DFT results

compound  system  functional  remark  binding energy of the reactant to the surface (negative if bound) [eV]  relative energy of the product (separated reactants = 0) [eV]
(110) surface of silicon with every outermost atom terminated by a single hydrogen atom  etch step (*Si)(*SiH)2SiH + H2O(g) → (*Si)(*SiH)SiH(OH) + *SiH2 (H2O breaking the Si-Si chain bond), 1.25 nm² slab model  r²SCAN+rVV10  not checked against measurements  -0.14  0.21
α-cristobalite SiO<sub>2</sub> cut along the (101) plane and hydroxylated to 4.9 Q³ Si–OH groups per nm²  etch step (*O)3SiF + CHF3(g) → (*O)2SiF2 + *OCHF2 (CHF3 breaking the Si-O back bond), 1.63 nm² slab model  HSE06-D3(BJ)//r²SCAN+rVV10 with a ωB97M-V cluster correction  not checked against measurements  -0.30  0.43